Calculated properties

When the (010) surface of V11Cr (space group Cmmm) (12.5 Å film) is calculated with HSE06 (remark: doubtful: it includes the strain energy of another functional's geometry), the surface energy is 2.7 J/m2. When S substituting for O (2-fold site) in ZnWO4 (space group P2/c) (1 in 16) is calculated with r2SCAN, the lattice constant a is 4.805 Å, the lattice constant b is 6.610 Å, the lattice constant c is 4.819 Å, the mean distance from the doped site to its nearest neighbour is 2.237 Å and the change in volume per atom is 16.14 %.